We ran MACE-MPA-0 (machine-learned potential) on Co<sub>2</sub>IrAg [Pmm2] and found that its bulk modulus is 149 GPa.
We ran vdW-DF2 on ordered Sn<sub>0.5</sub>Ge<sub>0.25</sub>Si<sub>0.25</sub> [P-4m2] and found that its bulk modulus is 35 GPa.
We ran DFT (PBEsol) on NiAs2O6 [P-31m] and found that its bulk modulus is 172 GPa.
We ran DFT (r2SCAN) on La<sub>2</sub>ScYO<sub>6</sub> [P2<sub>1</sub>/c] and found that its bulk modulus is 156 GPa.
We ran PET-OMAD-S (machine-learned potential) on Li<sub>2</sub>VNbO<sub>6</sub> [R-3] and found that its bulk modulus is 145 GPa.
When ordered BaI<sub>0.25</sub>Cl<sub>1.75</sub> [Pm] is calculated with PET-OMat-S (machine-learned potential), the bulk modulus is 27 GPa.
We ran PET-OMat-S (machine-learned potential) on AuGaBi<sub>2</sub> [P3m1] and found that its bulk modulus is 37 GPa.
Measurements on SiC (F-43m) find a bulk modulus of 220 GPa (β). When 3C-SiC [F-43m] is calculated with DFT (LDA), the bulk modulus is 227 GPa.
When CaCl<sub>2</sub> (calcium chloride) [R-3m] is calculated with vdW-DF-C09, the bulk modulus is 22 GPa.
When TaAs (tantalum arsenide) [Fm-3m] is calculated with DFT (r2SCAN), the bulk modulus is 166 GPa.
As measured, Y2Si2O7 (γ, P21/c) has a bulk modulus of 112 GPa (ceramic). We ran r2SCAN+rVV10 on Y<sub>2</sub>Si<sub>2</sub>O<sub>7</sub> (yttrium disilicate) [P2<sub>1</sub>/m] and found that its bulk modulus is 118 GPa.
When In7NP6 [Imm2] is calculated with PET-MAD-S 1.6+D3(BJ) (machine-learned potential), the bulk modulus is 73 GPa.
When Re<sub>3</sub>Fe<sub>3</sub>Pt<sub>2</sub> [Amm2] is calculated with PET-OMat-S (machine-learned potential), the bulk modulus is 167 GPa.
We ran DFT (r2SCAN) on KMgBi [P4/nmm] and found that its bulk modulus is 22 GPa.
We ran PET-MAD-S 1.6+D3(BJ) (machine-learned potential) on Al8P3As5 [R3m] and found that its bulk modulus is 74 GPa.
When Li2AuGe [F-43m] is calculated with DFT (PBEsol), the bulk modulus is 72 GPa.